First-principles data

PBEsol run on Mg2CdZn3O6 (space group R3), under uniaxial strain of +2.4% in the [0001] direction, other dimensions fixed finished: mean distance to the closest neighbouring atom = 1.997 Å, minimum first-shell distance around Cd = 2.170 Å, longest Cd–X distance (X = first-shell neighbor) = 2.205 Å